* NbSe2Cl2 (No. 2), Te incorporated on the Cl sublattice: r²SCAN+rVV10, against HSE06's band edges acceptor ionisation energy (EA − EV) 1.10 eV, depth of the defect's deepest level from the nearer band edge 0.78 eV
* LiNbO3-type zinc tin trioxide (No. 161): the study of doping limits (r²SCAN, against HSE06's band edges) n-type doping limit (E_CBM − EF) -0.83 eV, p-type doping limit above the VBM 1.84 eV
* Rb2Hf3Te6 (No. 12): DFT (PBEsol) theoretical electronic band gap 0.0 eV
* Nb4Ni2C (111) (No. 227): r2SCAN meta-GGA r²SCAN ΔE_ads(H) -1.08 eV
* BaTaO3 (No. 221): r2SCAN meta-GGA shear modulus 100 GPa, elastic modulus 257 GPa
* Sc5Hf5Ge6 (No. 38): r2SCAN meta-GGA atomic volume 20 Å³ per atom
* Sr2ZnMoO6 (No. 14): r2SCAN meta-GGA bulk elastic modulus 149 GPa
* Ta2VC3 (No. 12): DFT (PBEsol) atomic volume 10 Å³ per atom
* ScPt2In7 (I4/mmm), (100) surface: r2SCAN meta-GGA E_surf 0.9 J m-2
* chalcopyrite copper aluminum selenide: HSE06 hybrid DFT theoretical electronic band gap 2.3 eV [experiment: band gap = 2.7 eV (chalcopyrite, 298 K)]
* CoSb2-type iridium dinitride: r2SCAN meta-GGA bulk elastic modulus 367 GPa [experiment: bulk modulus = 428 GPa]
* Pt6Si5 (No. 11): r²SCAN+rVV10 formation energy -0.7 eV/atom
* Bi7VSb24Se48 (No. 8): r²SCAN+rVV10 formation energy -0.3 eV/atom
* MnB (Cmcm), (010) surface: r2SCAN meta-GGA (remark: on (010), O next to Mn, H to B and Mn) ΔE‡_diss from H2O(g) (r²SCAN) 0.41 eV, Ea(H2O* dissociation, r2SCAN) 0.84 eV, r2SCAN transition-state energy for H2O dissociation 0.413 eV
* Sr7Mg16HgO24 (No. 42): PBE0 calculated density 4.53 g/cm3, E_hull (compound itself excluded from the hull) 106 meV atom⁻¹
* lanthanum dititanate (No. 36): HSE06 hybrid DFT net spin moment 0.0 μB per atom
* PbAu2F8 (No. 97): r2SCAN meta-GGA net spin moment 0.0 μB per atom
* TiNb4C4 (31-2) (No. 12): RPBE RPBE adsorption energy of O -1.44 eV
* lanthanum copper oxytelluride (102) (No. 129): the study of adsorption in HSE06 (starting from r²SCAN's structures) ΔE_ads(CO) at the HSE06 level -0.36 eV
* La2HfSe5 (No. 62): DD-r²SCANH with spin-orbit coupling theoretical electronic band gap 1.5 eV
* In4Sb2O9 (No. 55): r2SCAN meta-GGA bulk elastic modulus 82 GPa
* La7Cu16NiO32 (No. 1): r²SCANh theoretical electronic band gap 1.0 eV
* Cd2SnSiP4 (No. 82), Ni incorporated on the Sn sublattice: the study of a defect (r²SCAN, against HSE06's band edges) ΔHf of the defect at EF = E_VBM + Eg/2 in its most favorable growth limit 1.85 eV, formation energy of the defect on its preferred site (Fermi level at midgap, most favourable chemical potentials) 1.85 eV
* Nb12InSn3 (114) (No. 47): r2SCAN meta-GGA E_surf 1.9 J m-2
* La2CuInSe5 (015) (No. 62): the study of adsorption in HSE06 (starting from r²SCAN's structures) oxygen adsorption energy calculated with the HSE06 hybrid functional 1.00 eV, sulfur adsorption energy calculated with the HSE06 hybrid functional -0.03 eV, E_ads(O) − E_ads(S) (HSE06) 1.03 eV
* PbOsO3 (Fd-3m), (211) surface: r²SCAN+rVV10 E_surf 1.3 J m-2
* magnesium zirconium trioxide (No. 148): QSGW minimum direct band gap (QSGW) 8.35 eV
* ZrVTc2 (110) (No. 225): r2SCAN meta-GGA E_surf 2.6 J m-2
* Ba2Ga3Ge (No. 69): r²SCAN+rVV10 net spin moment 0.0 μB per atom
* Lu3P2S (No. 164): r2SCAN meta-GGA shear modulus 71 GPa, elastic modulus 172 GPa
* Mg2Cd2Te3Se (C2): the study of doping limits (r²SCAN+rVV10, against HSE06's band edges) n-type doping limit (E_CBM − EF) -0.12 eV, p-type doping limit above the VBM 0.18 eV
* Ag2CuSnS4 (No. 121): r²SCAN+rVV10 shear modulus 16 GPa, elastic modulus 45 GPa